Calculations on D011 NiAl₃ with DFT-r2SCAN yield a magnetization M of 0.00 μB/atom.
With TASK, we obtain for Ag₂GeSeS₂ (#36) a calculated smallest vertical gap minus fundamental gap at the TASK level of 0.05 eV.
Calculations on Zn₂Ti₃O₈ (#186) with DFT-r2SCAN yield a high-frequency dielectric constant ε_∞ (r2SCAN) of 5.25.
With DFT-r2SCAN, we obtain for Mg₃Rh₃Bi (#166) a shear modulus G of 49 GPa and a Young's modulus of elasticity of 128 GPa.
Calculations on a (001)-oriented surface of La₃Pt₄Al₇ (#12) with r2SCAN+rVV10 yield an E_surf of 1.37 J m-2.
Calculations on In₂SnS₄ (#12) with HSE06 with spin-orbit coupling where it matters, averaged at 300 K, over all directions yield an avg. m_h* at the HSE06 level of 0.37 m0.
Calculations on a (110)-oriented surface of TbNiGe₂ (#63) (treated as non-magnetic) with DFT-r2SCAN yield an electron work function of 3.42 eV.
Calculations on La₁₁Au₁₂Bi₁₆Sb (#81) with DFT-PBEsol yield a mass per unit volume of 11.34 g/cm3, an energy relative to competing phases of 32 meV per atom and an electronic density of states at the Fermi level N(E_F) of 0.01 per eV per atom.
With DFT-r2SCAN, we obtain for a (011)-oriented surface of ZrNb₂C₂ (#71) an electron work function of 3.51 eV.
Calculations on a (101̄4)-oriented surface of Ca₇Zr₈Sn(BO₃)₁₆ (#148) with DFT-r2SCAN yield an E_surf of 0.91 J m-2.
Calculations on 2H-CaGe₂ with DFT-r2SCAN yield a mean atomic volume of 23.4 Å³ per atom.
Calculations on Sr₃LaV₃O₁₀ (#123) with DFT-r2SCAN yield a mean atomic volume of 12.2 Å³ per atom.
With DFT-r2SCAN, we obtain for a (202̄1)-oriented surface of ThTiGe₃ (#194) an electron work function of 3.78 eV.
With r2SCAN+rVV10, we obtain for LaZrN₂ (#166) a shear modulus G of 120 GPa and a Young's modulus of elasticity of 299 GPa.
Calculations on the (101) surface of Sc2RuGa8 (P4/mmm) with DFT-r2SCAN yield an E_surf of 1.23 J m-2.
With DFT-r2SCAN, we obtain for Cs8Mg4MoO4(SeO4)7·24H2O (P1) a magnetization M of 0.00 μB/atom.
Calculations on Cd2Sn2As3N (C2) with DFT-r2SCAN yield a formation energy from the elements of -0.05 eV per atom.
Calculations on a (310)-oriented surface of Zn₃O(SO₄)₂ (#15) with r2SCAN+rVV10 yield an E_vac − E_VBM of 7.82 eV.
Calculations on Mg16PS15 (Fmm2) with r2SCANh (remark: the magnetic order is undecided) yield a magnetization M of 0.03 μB/atom.
With DFT-r2SCAN, we obtain for a (130)-oriented surface of Pt₂MnSi (#63) an E_surf of 1.39 J m-2.
With HSE06+D3, we obtain for Y(SeH)₂Br (#11) (remark: relaxed again to a volume 9% smaller than its try's) a bulk modulus calculated with the HSE06 hybrid functional of 29 GPa, an elastic shear modulus μ at the HSE06 level of 14 GPa and an E (HSE06) of 35 GPa.
With DFT-r2SCAN, we obtain for La₃RuTl (#62) a mass per unit volume of 7.45 g/cm3, an energy relative to competing phases of 47 meV per atom, a cohesive energy of the solid of 4.45 eV per atom and an electronic density of states at the Fermi level N(E_F) of 0.44 per eV per atom.
Calculations on a (110)-oriented surface of Y₃Zn₄Si₄ (#71) with DFT-r2SCAN yield an E_surf of 1.00 J m-2.
Calculations on TaBO₄ (#141) with DFT-r2SCAN yield a crystal elongation from the Wulff construction of 1, an equilibrium morphology flatness of 1.59, a Wulff-averaged surface energy of 1.014 J m-2, a formation energy of a 5 nm nanoparticle of -2.846 eV per atom and a Wadell sphericity of the Wulff polyhedron of 0.83.